Calculated properties

Compound	Case	Theory	Remark	Result
a-In-Zn-O (cation ratio In:Zn = 1:3)	Zn atom (bonded to 4 O; 2.51 Å from the defect) at interstitial H (charge -1; as a hydroxyl; nearest metals Zn at 2.5 Å, Zn at 2.6 Å, Zn at 2.7 Å, Zn at 2.7 Å and In at 2.9 Å)	r²SCAN	such values missed their lab check; a learned potential made the glass; it may ionize in a larger cell; metals trap two of the electrons, and in HSE06 such forms are almost never as stable as charge +1; includes a lasting rearrangement of the glass	⁶⁷Zn quadrupolar coupling constant C_Q 43.4 MHz; asymmetry ηQ of the quadrupole coupling tensor 0.66
a-Ga-Zn-O (cation ratio Ga:Zn = 1:1)	Zn atom (bonded to 4 O; 3.24 Å from the defect) at an O vacancy holding one H (charge +1; as H on metal; the missing O was bonded to 3 Ga; nearest metals Ga at 1.9 Å, Ga at 2.4 Å, Ga at 2.8 Å, Zn at 2.9 Å and Zn at 3.4 Å)	LAK on r²SCAN geometries	such values missed their lab check; a learned potential made the glass	⁶⁷Zn quadrupolar coupling constant C_Q 29.7 MHz
a-In-Zn-O (cation ratio In:Zn = 5:1)	Zn atom (bonded to 4 O; 2.72 Å from the defect) at an O vacancy (charge +2; the missing O was bonded to 2 In and 2 Zn; nearest metals Zn at 2.3 Å, In at 2.4 Å, In at 2.4 Å, Zn at 2.7 Å and In at 3.8 Å)	LAK on r²SCAN geometries	such values missed their lab check; a learned potential made the glass; the sign means little, as η is near 1	⁶⁷Zn quadrupolar coupling constant C_Q 31.6 MHz
a-Ga-Zn-O (cation ratio Ga:Zn = 1:5)	Zn atom (bonded to 4 O; 2.60 Å from the defect) at interstitial H (charge +1; as a hydroxyl; nearest metals Zn at 2.4 Å, Ga at 2.5 Å, Zn at 2.6 Å, Zn at 2.6 Å and Zn at 2.8 Å)	r²SCAN	such values missed their lab check; a learned potential made the glass; includes a lasting rearrangement of the glass	⁶⁷Zn quadrupolar coupling constant C_Q 36.3 MHz; asymmetry ηQ of the quadrupole coupling tensor 0.66
amorphous Ga-Zn oxide (Ga:Zn = 2:1)	Zn atom (bonded to 4 O; 3.89 Å from the defect) at an O vacancy (charge 0; the missing O was bonded to 2 Ga and 2 Zn; nearest metals Zn at 1.6 Å, Zn at 1.6 Å, Ga at 1.9 Å, Ga at 2.5 Å and Ga at 3.5 Å)	LAK on r²SCAN geometries	such values missed their lab check; a learned potential made the glass	⁶⁷Zn quadrupolar coupling constant C_Q 19.1 MHz
a-In-Zn-O (cation ratio In:Zn = 2:1)	Zn atom (bonded to 4 O; to 5 O without the defect; 2.31 Å from the defect) at an O vacancy (charge +2; the missing O was bonded to 4 In and 1 Zn; nearest metals Zn at 2.3 Å, In at 2.4 Å, In at 2.4 Å, In at 2.5 Å and In at 2.8 Å)	HSE06 on r²SCAN geometries	such values missed their lab check; a learned potential made the glass; includes a lasting rearrangement of the glass	⁶⁷Zn quadrupolar coupling constant C_Q -10.5 MHz
amorphous indium gallium zinc oxide with an atomic ratio of In:Ga:Zn = 2:1:3	Zn atom (bonded to 4 O; 3.07 Å from the defect) at an O vacancy (charge 0; the missing O was bonded to 1 Ga and 2 Zn; nearest metals Ga at 1.4 Å, Zn at 1.5 Å, Zn at 2.1 Å, Zn at 3.1 Å and In at 3.5 Å)	LAK on r²SCAN geometries	such values missed their lab check; a learned potential made the glass	⁶⁷Zn quadrupolar coupling constant C_Q 31.3 MHz
amorphous In-Zn oxide (In:Zn = 1:2)	Zn atom (bonded to 4 O at 1.94 to 2.01 Å) (the lower in coupling of 2 such), defect-free, quenched sample 7	r²SCAN	such values missed their lab check; a learned potential made the glass	⁶⁷Zn quadrupolar coupling constant C_Q -15.5 MHz; asymmetry ηQ of the quadrupole coupling tensor 0.49
amorphous indium gallium zinc oxide with an atomic ratio of In:Ga:Zn = 1:2:1	Zn atom (bonded to 5 O; to 4 O without the defect; 3.91 Å from the defect) at an O vacancy (charge +2; the missing O was bonded to 2 Ga and 2 Zn; nearest metals Ga at 2.1 Å, Zn at 2.2 Å, Zn at 2.5 Å, Ga at 2.6 Å and Ga at 3.4 Å)	LAK on r²SCAN geometries	such values missed their lab check; a learned potential made the glass	⁶⁷Zn quadrupolar coupling constant C_Q -24.2 MHz
amorphous Ga-Zn oxide (Ga:Zn = 1:2)	Zn atom (bonded to 5 O; to 4 O without the defect; 3.59 Å from the defect) at interstitial H (charge -1; as H on metal; nearest metals Ga at 1.6 Å, Zn at 1.7 Å, Zn at 2.8 Å, Ga at 3.1 Å and Zn at 3.4 Å)	r²SCAN	such values missed their lab check; a learned potential made the glass; usually not the lowest form at this charge; includes a lasting rearrangement of the glass; the sign means little, as η is near 1	⁶⁷Zn quadrupolar coupling constant C_Q -21.2 MHz; asymmetry ηQ of the quadrupole coupling tensor 0.92
a-In-Zn-O (cation ratio In:Zn = 1:5)	Zn atom (bonded to 3 O; to 4 O without the defect; 2.61 Å from the defect) at an O vacancy with one H 2.6 Å away (charge +1; as H on metal; the missing O was bonded to 1 In and 3 Zn; the metals nearest to the vacant site are Zn at 2.4 Å, Zn at 2.6 Å, Zn at 2.7 Å, In at 2.9 Å and Zn at 3.1 Å)	r²SCAN	such values missed their lab check; a learned potential made the glass; includes a lasting rearrangement of the glass	⁶⁷Zn quadrupolar coupling constant C_Q 55.8 MHz; asymmetry ηQ of the quadrupole coupling tensor 0.13
low-density a-InGaZnO4 model with ρ = 4.75 g·cm⁻³	Zn atom (bonded to 4 O; 3.95 Å from the defect) at an O vacancy with one H 4.3 Å away (charge +1; as H on metal; the missing O was bonded to 2 In and 1 Ga; the metals nearest to the vacant site are Ga at 1.9 Å, In at 2.4 Å, In at 2.9 Å, Zn at 3.3 Å and Zn at 4.0 Å)	LAK on r²SCAN geometries	such values missed their lab check; a learned potential made the glass	⁶⁷Zn quadrupolar coupling constant C_Q 18.5 MHz
amorphous indium gallium zinc oxide with an atomic ratio of In:Ga:Zn = 1:1:2	Zn atom (bonded to 4 O; 3.31 Å from the defect) at an O vacancy with one H 4.8 Å away (charge -1; as H on metal; the missing O was bonded to 1 In and 2 Zn; the metals nearest to the vacant site are In at 1.4 Å, Zn at 2.0 Å, Zn at 2.5 Å, Zn at 3.1 Å and Zn at 3.3 Å)	r²SCAN	such values missed their lab check; a learned potential made the glass; metals trap two of the electrons, and in HSE06 such forms are almost never as stable as charge +1	⁶⁷Zn quadrupolar coupling constant C_Q 32.5 MHz; asymmetry ηQ of the quadrupole coupling tensor 0.78
a-In-Zn-O (cation ratio In:Zn = 1:1)	Zn atom (bonded to 4 O; 3.92 Å from the defect) at interstitial H (charge -1; as a hydroxyl; nearest metals In at 2.5 Å, In at 2.7 Å, In at 2.8 Å, In at 2.8 Å and In at 3.1 Å)	LAK on r²SCAN geometries	such values missed their lab check; a learned potential made the glass; it may ionize in a larger cell; metals trap two of the electrons, and in HSE06 such forms are almost never as stable as charge +1	⁶⁷Zn quadrupolar coupling constant C_Q 12.0 MHz
amorphous indium gallium zinc oxide with an atomic ratio of In:Ga:Zn = 1:3:6	Zn atom (bonded to 5 O; 2.51 Å from the defect) at two interstitial H from a split H2 (charge 0; as one H on metal and a hydroxyl; the metals nearest to either H are Zn at 1.7 Å, Zn at 1.8 Å, Ga at 2.3 Å, Zn at 2.5 Å and In at 2.7 Å)	r²SCAN	such values missed their lab check; a learned potential made the glass; the sign means little, as η is near 1	⁶⁷Zn quadrupolar coupling constant C_Q -8.7 MHz; asymmetry ηQ of the quadrupole coupling tensor 0.98
amorphous indium gallium zinc oxide with an atomic ratio of In:Ga:Zn = 2:1:2	Zn atom (bonded to 4 O at 1.90 to 2.10 Å), sample 5, generated by quenching, no defect introduced	HSE06 on r²SCAN geometries	such values missed their lab check; a learned potential made the glass	⁶⁷Zn quadrupolar coupling constant C_Q 22.1 MHz